Relaxed structures from a DFT study of TaF4 adsorbed on Al-terminated Al3Ta(110) precovered with 2.9 I per nm²

They can include metastable forms and reference structures, such as a clean host or a free molecule. Learned potentials proposed many of the starting structures, and made any amorphous part.

A slab (Al66F4I4Ta19), relaxed in rev-vdW-DF2 with the first 48 atoms held:
93
Lattice="10.8783 0 0 -2.7196 12.8247 0 0 0 25" pbc="T T F"
Al 1.36 2.138 6
Al 4.079 2.138 6
Al 6.799 2.138 6
Al 9.518 2.138 6
Al -1.36 6.412 6
Al 1.36 6.412 6
Al 4.079 6.412 6
Al 6.799 6.412 6
Al -1.36 10.687 6
Al 1.36 10.687 6
Al 4.079 10.687 6
Al 6.799 10.687 6
Al 0 0 7.36
Ta 2.72 0 7.36
Al 5.439 0 7.36
Ta 8.159 0 7.36
Ta 0 4.275 7.36
Al 2.72 4.275 7.36
Ta 5.439 4.275 7.36
Al 8.159 4.275 7.36
Al 0 8.55 7.36
Ta 2.72 8.55 7.36
Al 5.439 8.55 7.36
Ta 8.159 8.55 7.36
Al 1.36 2.138 8.72
Al 4.079 2.138 8.72
Al 6.799 2.138 8.72
Al 9.518 2.138 8.72
Al -1.36 6.412 8.72
Al 1.36 6.412 8.72
Al 4.079 6.412 8.72
Al 6.799 6.412 8.72
Al -1.36 10.687 8.72
Al 1.36 10.687 8.72
Al 4.079 10.687 8.72
Al 6.799 10.687 8.72
Ta 0 0 10.079
Al 2.72 0 10.079
Ta 5.439 0 10.079
Al 8.159 0 10.079
Al 0 4.275 10.079
Ta 2.72 4.275 10.079
Al 5.439 4.275 10.079
Ta 8.159 4.275 10.079
Ta 0 8.55 10.079
Al 2.72 8.55 10.079
Ta 5.439 8.55 10.079
Al 8.159 8.55 10.079
Al 1.357 2.145 11.404
Al 4.082 2.143 11.404
Al 6.791 2.145 11.412
Al 9.526 2.147 11.414
Al 1.361 6.409 11.425
Al 4.083 6.407 11.426
Al 6.8 6.407 11.43
Al 9.516 6.407 11.428
Al -1.362 10.681 11.406
Al 1.361 10.678 11.404
Al 4.071 10.68 11.416
Al 6.807 10.681 11.418
Ta 2.724 8.551 12.733
Ta 8.159 8.551 12.739
Ta 0 12.821 12.715
Ta 0 4.279 12.767
Ta 5.441 4.267 12.759
Ta 8.16 0.01 12.879
Al 0.04 -0.001 12.975
Al 2.722 4.3 12.957
Al 8.159 4.3 13.008
Al 0.003 8.538 12.99
Al 2.68 12.819 12.974
Al 5.44 8.54 13.085
Al 1.377 2.155 14.091
Al 4.062 2.15 14.087
Al 6.719 2.209 14.099
Al 9.602 2.213 14.101
Al 1.349 6.419 14.149
Al 4.099 6.402 14.149
Al 4.006 10.617 14.098
Al 6.876 10.618 14.1
Al -1.34 10.665 14.096
Al 1.345 10.664 14.097
Al -1.353 6.42 14.154
Al 6.79 6.404 14.153
Ta 8.16 0.011 15.48
F 6.834 1.475 15.924
F 9.485 1.475 15.926
F 4.107 11.39 15.929
F 6.774 11.388 15.928
I 2.723 2.184 16.515
I 0.004 10.399 16.528
I 8.152 6.157 16.581
I 2.726 6.376 16.564

A slab (Al66F4I4Ta19), relaxed in rev-vdW-DF2 with the first 48 atoms held:
93
Lattice="10.8783 0 0 -2.7196 12.8247 0 0 0 25" pbc="T T F"
Al 1.36 2.138 6
Al 4.079 2.138 6
Al 6.799 2.138 6
Al 9.518 2.138 6
Al -1.36 6.412 6
Al 1.36 6.412 6
Al 4.079 6.412 6
Al 6.799 6.412 6
Al -1.36 10.687 6
Al 1.36 10.687 6
Al 4.079 10.687 6
Al 6.799 10.687 6
Al 0 0 7.36
Ta 2.72 0 7.36
Al 5.439 0 7.36
Ta 8.159 0 7.36
Ta 0 4.275 7.36
Al 2.72 4.275 7.36
Ta 5.439 4.275 7.36
Al 8.159 4.275 7.36
Al 0 8.55 7.36
Ta 2.72 8.55 7.36
Al 5.439 8.55 7.36
Ta 8.159 8.55 7.36
Al 1.36 2.138 8.72
Al 4.079 2.138 8.72
Al 6.799 2.138 8.72
Al 9.518 2.138 8.72
Al -1.36 6.412 8.72
Al 1.36 6.412 8.72
Al 4.079 6.412 8.72
Al 6.799 6.412 8.72
Al -1.36 10.687 8.72
Al 1.36 10.687 8.72
Al 4.079 10.687 8.72
Al 6.799 10.687 8.72
Ta 0 0 10.079
Al 2.72 0 10.079
Ta 5.439 0 10.079
Al 8.159 0 10.079
Al 0 4.275 10.079
Ta 2.72 4.275 10.079
Al 5.439 4.275 10.079
Ta 8.159 4.275 10.079
Ta 0 8.55 10.079
Al 2.72 8.55 10.079
Ta 5.439 8.55 10.079
Al 8.159 8.55 10.079
Al 1.362 2.146 11.408
Al 4.078 2.145 11.406
Al 6.793 2.133 11.426
Al 9.524 2.133 11.427
Al -1.356 6.413 11.422
Al 1.363 6.403 11.405
Al 4.075 6.403 11.406
Al 6.794 6.413 11.424
Al -1.367 10.683 11.43
Al 1.364 10.683 11.425
Al 4.083 10.682 11.432
Al 6.797 10.683 11.436
Ta 2.719 0 12.73
Ta 0.005 4.284 12.747
Ta 5.43 4.28 12.746
Ta 2.719 8.543 12.719
Ta 8.159 0.009 12.759
Al 8.156 4.279 12.821
Ta 8.156 8.535 12.772
Al 2.718 4.279 12.954
Al 0.013 8.59 12.985
Al 5.425 8.588 12.991
Al -2.707 12.794 13.073
Al 2.706 12.79 13.076
Al 1.349 2.146 14.099
Al 4.087 2.147 14.095
Al 6.789 2.111 14.111
Al 9.527 2.107 14.111
Al -1.348 6.448 14.114
Al 1.356 6.419 14.098
Al 4.082 6.419 14.1
Al 6.783 6.446 14.115
Al -1.368 10.668 14.149
Al 1.377 10.662 14.139
Al 4.062 10.666 14.15
Al 6.804 10.672 14.16
Ta 8.164 4.275 15.457
F 6.836 2.847 15.981
F 9.487 2.845 15.984
F 6.837 5.712 15.974
F 9.476 5.729 15.972
I 2.717 2.217 16.508
I 2.713 6.41 16.515
I 0.001 10.407 16.562
I 5.436 10.377 16.576
